- CaMgS2 (space group P4/mmm), +1.2% biaxial strain in the (001) plane: r2SCAN+D4 E_strained − E_unstrained 2.977 meV per atom, mean in-plane stress σ_∥ (positive = tensile) 1.848 GPa
- rock-salt ZnO (space group Fm-3m), +1.5% uniaxial strain along [001], other dimensions held: r2SCAN E_strained − E_unstrained 1.683 meV per atom, σ_uniaxial (tensile > 0) 3.502 GPa
- Ni2SmP2 (space group #69), +2% (001) biaxial strain: SevenNet-l3i5 (machine-learned potential) E_strained − E_unstrained 6.907 meV per atom, mean in-plane stress σ_∥ (positive = tensile) 3.763 GPa
- geikielite (TiMgO3) (space group #148), -4.5% uniaxial strain parallel to [0001]: vdW-DF-cx E_strained − E_unstrained 15.33 meV per atom, σ_uniaxial (tensile > 0) -10.26 GPa
- CdPb4STe4 (space group #166), +1% uniaxial strain parallel to [1-100]: MACE-MPA-0 (machine-learned potential) E_strained − E_unstrained 0.393 meV per atom, σ_uniaxial (tensile > 0) 0.384 GPa
- GaAlSb2 (space group P3m1), +1% uniaxial strain along [0001]: PBEsol E_strained − E_unstrained 0.773 meV per atom, σ_uniaxial (tensile > 0) 1.019 GPa
- TiZnN2 (space group #122), under +2.25% shear between [001] and [100]: r2SCAN E_strained − E_unstrained 1.657 meV per atom, shearing stress (τ) 1.976 GPa
- K2Li3I5 (space group C2/m), +3.6% shear strain between [001] and [010]: r2SCAN E_strained − E_unstrained 1.050 meV per atom, shearing stress (τ) 0.268 GPa
- InNaRb2F6 (space group #87), biaxially strained by +3.6% in the (110) plane, cell otherwise fixed: r2SCAN (remark: doubtful) E_strained − E_unstrained 12.24 meV per atom, mean in-plane stress σ_∥ (positive = tensile) 2.979 GPa
- ZnCd3STe3 (space group #160), biaxially strained by +3% in the (11-20) plane, cell otherwise fixed: r2SCAN E_strained − E_unstrained 17.41 meV per atom, mean in-plane stress σ_∥ (positive = tensile) 2.808 GPa
- ilmenite-type MgGeO3 (space group #148), uniaxially strained by -3% along [0001], zero transverse strain: r2SCAN E_strained − E_unstrained 8.917 meV per atom, σ_uniaxial (tensile > 0) -10.00 GPa
- Al4CO4 (space group #36), +2.25% uniaxial strain parallel to [001]: CHGNet 0.3.0 (machine-learned potential) E_strained − E_unstrained 1.706 meV per atom, σ_uniaxial (tensile > 0) 1.953 GPa
- B2PAs (space group P-4m2), +1.5% biaxial strain in the (100) plane, other dimensions held: optB86b-vdW E_strained − E_unstrained 6.819 meV per atom, mean in-plane stress σ_∥ (positive = tensile) 5.599 GPa
- NbSrNO2 (space group #108), -0.5% uniaxial strain parallel to [110]: PBEsol E_strained − E_unstrained 0.262 meV per atom, σ_uniaxial (tensile > 0) -1.306 GPa
- CsH2I (space group #59), +1.6% (001) biaxial strain: WC E_strained − E_unstrained 0.699 meV per atom, mean in-plane stress σ_∥ (positive = tensile) 0.233 GPa
- LaTaO4 (space group Cmc21), +2% uniaxial strain along [010]: rev-vdW-DF2 E_strained − E_unstrained 2.314 meV per atom, σ_uniaxial (tensile > 0) 2.508 GPa
- La3AuS6 (space group P-1), -2.4% biaxial strain in the (001) plane: r2SCAN+SOC E_strained − E_unstrained 9.932 meV per atom, mean in-plane stress σ_∥ (positive = tensile) -2.582 GPa
- τ-MnAl (space group P4/mmm), -0.8% biaxial strain in the (110) plane: SevenNet-l3i5 (machine-learned potential) E_strained − E_unstrained 0.950 meV per atom, mean in-plane stress σ_∥ (positive = tensile) -1.457 GPa
- BeCN2 (space group #119), -2% uniaxial strain parallel to [001]: LDA E_strained − E_unstrained 4.989 meV per atom, σ_uniaxial (tensile > 0) -8.320 GPa
- SrLiP (space group #187), -2.4% (11-20) biaxial strain: AM05 E_strained − E_unstrained 9.019 meV per atom, mean in-plane stress σ_∥ (positive = tensile) -2.835 GPa
- CdInAsS (space group R3m), +0.75% uniaxial strain along [0001]: r2SCAN-L E_strained − E_unstrained 0.173 meV per atom, σ_uniaxial (tensile > 0) 0.618 GPa
- NiPdGe (space group #129), uniaxially strained by +1.5% along [110], zero transverse strain: PET-OMat-S (machine-learned potential) E_strained − E_unstrained 2.232 meV per atom, σ_uniaxial (tensile > 0) 3.370 GPa
- AlIn2N3 (space group #119), biaxially strained by +1.5% in the (001) plane, cell otherwise fixed: r2SCAN-L E_strained − E_unstrained 5.777 meV per atom, mean in-plane stress σ_∥ (positive = tensile) 4.712 GPa
- SiGe (space group #164), +0.75% (0001) biaxial strain: PBEsol E_strained − E_unstrained 1.402 meV per atom, mean in-plane stress σ_∥ (positive = tensile) 1.386 GPa